Computed values

| Crystal | Space group | Method | Magnetization M [μB/atom] |
|---|---|---|---|
| CoFeS3 | Cmc21 | r²SCAN | 0.00 |
| MnIn2Se3S | P1 | r2SCAN+rVV10 | 0.00 |
| Y3Sc3RuBi2 | P-62m | r2SCAN+rVV10 | 0.06 |
| PbV2(P2O7)2 | P-1 | r2SCAN+U | 0.19 |
| K3UO4 | P2/c | r2SCAN+U | 0.00 |
| RhPd4Pt3 | Pmm2 | r²SCAN | 0.49 |
| Cr3MnNi12 | P4/mmm | r²SCAN | 0.91 |
| Na3Ca2EuBiSb2 | Amm2 | r2SCAN+rVV10 | 0.78 |
| C6H6AgClO4 | Cmcm | r2SCAN+rVV10 | 0.00 |
| Zn2Cr3O8 | P63mc | r2SCAN+U | 0.46 |
| ScZrInGa | P4mm | r²SCAN | 0.15 |
| Cu2NiIrO6 | P1 | r2SCAN+U | 0.00 |
| GdBiF6 | Amm2 | r²SCAN | 0.88 |
| GdMgAg | P-62m | r²SCAN | 0.00 |
| NiTeO2 | R-3m | r2SCAN+U | 0.00 |
| Tl2Mn3Cl8 | C2/m | r2SCAN+U+rVV10 | 0.00 |